the aqueous cleavage of the Hf-O bond of Hf(OH)2F-OHf(OH)3 (a cluster model of HfO2) by H2O2 (keeping its O-O bond), 3 further explicit waters, etchant at 1 mol/L, a path on which the metal first binds the new group by ωB97M-V/SMD//B3LYP-D4 (remark: this method missed its lab check; in ωB97M-V/SMD it lies below a neighboring minimum, so is no barrier from that side; includes the metal's uptake of water; the metal may hold too few waters; forms with a further bridge, which can be much lower, were left out) → ΔG‡(TS2, H transfer) measured from the separated reactants at 25 °C -82.9 kJ mol⁻¹, Gibbs energy of the fourth transition state relative to the separated reactants (Hf-O forms and H transfer, 25 °C) -65.8 kJ/mol
fluorine substituting for oxygen in amorphous indium gallium zinc oxide (In:Ga:Zn = 2:1:1), at an O site originally bonded to Ga at 1.79 Å, Zn at 1.93 Å, In at 2.08 Å by HSE (remark: a learned potential made the glass; not checked against measurements; one site in one model) → V_O filling energy per ½F2 (charge 0 vacant, +1 occupied, εF at the CBM, negative if energy is released) -4.62 eV, V_O filling energy per ½F2 (charge +2 vacant, +1 occupied, εF at the CBM, negative if energy is released) -4.92 eV
displacement of 2 H2O from [Cd(H2O)7]²⁺(aq) by HO2⁻(aq) to form [Cd(HO2)(H2O)5]⁺(aq), ligand, in any protonation state: peroxide by PBE0-D3(BJ)/SMD//B3LYP-D4 with 12 explicit outer waters (remark: the same calculation in ωB97M-V/SMD missed its lab check; the method's mean absolute error on like measurements is 2.2 log units) → base-10 logarithm of the binding constant K at 25 °C 5.6
gas-phase dissociation AsH(tBu)⁻ → AsH⁻ + tBu by ωB97M-V//ωB97X-D3(BJ) (remark: not checked against measurements) → energy change on dissociation at 0 K 2.25 eV
anatase TiO2:Sc,Sb (4 Sc and 4 Sb at Ti sites, 8-formula-unit cell), lowest arrangement found, stress-free, space group I-4m2 by r²SCAN+rVV10 (remark: not checked against measurements) → mean bond distance around Sb 1.981 Å, minimum first-shell bond length R_min of Sb 1.955 Å, effective CN of Sb atoms 6, largest Sb displacement magnitude u_max from ideal positions 0.00 Å, mean bond distance around Sc 2.094 Å, minimum first-shell bond length R_min of Sc 2.058 Å
reaction in which H2O2 oxidises the Ge–Ge bond of the germanium model fragment GeH2F-GeH3 in an aqueous medium, 3 further explicit waters, etchant at 1 mol/L, an alternative to the lowest path found, one-step oxidation by PBE0-D3(BJ)/SMD//B3LYP-D4 (remark: this method missed its lab check; ωB97M-V's barriers for Ge and SiGe are far above those from measured etch rates) → Gibbs free energy of activation ΔG‡ at 25 °C for the greatest climb from the reactants or any previously reached minimum 123.9 kJ mol⁻¹
In (space group I4/mmm) by TASK (remark: not checked against measurements) → SF, summed over both spins 41.2 Å⁻², average Fermi velocity 18.4 ×10⁵ m/s, g(EF), electronic density of states per atom at the Fermi level 0.373 states/(eV atom)
Ga-Zn-O in the amorphous phase (Ga:Zn at. ratio 2:1), O atom (bonded to 2 Ga and 1 Zn at 1.81 to 2.07 Å), defect-free, quenched sample 2 by LAK on r²SCAN geometries (remark: such values missed their lab check; a learned potential made the glass) → ¹⁷O quadrupole coupling C_Q (eQV_zz/h) 4.89 MHz
ZrSiO4 (space group I41/amd), vacancy of O, charge +2 by r²SCAN → q_Bader(O) averaged over 2 atoms 2.8 Å from the defect center -1.48 e, q_Bader(O) averaged over 2 atoms 3.1 Å from the defect center -1.48 e, Si Bader charge (one atom, 3.3 Å from the defect center) 3.19 e, q_Bader(O) averaged over 2 atoms 3.4 Å from the defect center -1.48 e, O Bader charge (one atom, 3.8 Å from the defect center) -1.45 e, O Bader charge (one atom, 4.2 Å from the defect center) -1.61 e
HfF4(100) with one added HfF4 unit, reaction Hf(NH3)* + 4 F* → HfF4(NH3)(g) at the added Hf atom (originally bonded to 6 F), 1.52 nm² cell by rev-vdW-DF2//r²SCAN+rVV10 (remark: not checked against measurements) → energy required for desorption of the etch product 1.87 eV
In-Zn-O in the amorphous phase (In:Zn at. ratio 1:2), In atom (neighbours O at 2.13, 2.13, 2.14, 2.23, 2.24 and 2.35 Å; nearest metal Zn at 2.98 Å; 3.66 Å from the defect) at interstitial H (charge 0; as H on metal; nearest metals Zn at 1.7 Å, Zn at 1.8 Å, In at 2.8 Å, Zn at 2.9 Å and Zn at 3.3 Å) by r²SCAN (remark: a learned potential made the glass; the structure isn't a minimum in HSE06; this form is never the stable one in HSE06) → s-projected atomic spin population (PAW sphere) -0.002 electrons, p component of the local spin magnetization in the PAW sphere -0.002 electrons, d spin density integrated over the atom's PAW sphere 0.001 electrons
short-circuited Mo(110)/Hf0.5Zr0.5O2(001)/Mo(110) capacitor with a polar Pca2_1 film, 8 cation planes thick, ordered alloy, bcc Mo strained to fit the film, abrupt single-domain model, polarization counted from cubic fluorite, with 1/2 N added for each outermost cation at its top interface, polarized away from the top interface, at the interface that the polarization points toward by r²SCAN+rVV10 (remark: not checked against measurements) → surface density of contacts between the film's O and the electrode's Mo 11.4 per nm², minimum O(film)–Mo(electrode) interatomic distance d_min 2.12 Å, average length of interfacial contacts between O atoms of the film and Mo atoms of the electrode 2.18 Å, surface density of contacts between the film's Hf and the electrode's Mo 13.9 per nm², minimum Hf(film)–Mo(electrode) interatomic distance d_min 2.79 Å, average length of interfacial contacts between Hf atoms of the film and Mo atoms of the electrode 3.27 Å
wurtzite ZnO, complex formed by a Sn atom occupying a Zn lattice site and a Zn vacancy defect, charge +1, spin 1/2, about C1 symmetry, nucleus: Sn with 5 O at 1.92 to 2.28 Å, part of the defect, 4.41 Å from the atom with the most spin by PBEsol on HSE06 geometries (remark: the isotropic part lacks core polarization) → isotropic ¹¹⁹Sn hyperfine coupling constant A_iso 6.50 MHz, A_dip(¹¹⁹Sn) (A∥ = A_iso + 2A_dip) -0.13 MHz
beta-Ga2O3, Mo atom occupying a Ga lattice site, in its lowest form at each charge by HSE (remark: the supercell may bias an open shell's anisotropy; not checked against measurements) → lowest eigenvalue of the elastic dipole tensor in charge state +2, with the Fermi level at the VBM (positive for lattice expansion) 2.3 eV, median eigenvalue of Pij for q = +2 and EF = Ev (positive = lattice expansion) 6.0 eV, highest elastic dipole principal value for the defect with charge +2, Fermi level at the top of the valence band (expansion positive) 7.5 eV
removal of one neutral chlorine atom from gaseous TeCl(NCO)⁻ to leave Te(NCO)⁻ by ωB97M-V//ωB97X-D3(BJ) (remark: not checked against measurements) → energy change on dissociation at 0 K 2.75 eV
TaCl3(NSi2H6) + Cl⁺ + 2e⁻ channel in the electron ionization of gas-phase TaCl4(NSi2H6) by r²SCAN-D4//ωB97X-D3(BJ) (remark: not checked against measurements) → thermochemical reaction threshold ΔE(0 K) 17.02 eV